Computed values

Zr5Zn4Ga (space group P4/mmm), (110) surface, 6.5 Å film / PET-MAD-S 1.6 (machine-learned potential) / surface energy γ 1.81 J m⁻²
Pt$_{8}$Ge (space group I4/mmm, no. 139), (100) slab, 4.1 Å film / SCAN+rVV10 (remark: doubtful: it includes the strain energy of another functional's geometry) / surface energy γ 2.50 J m⁻²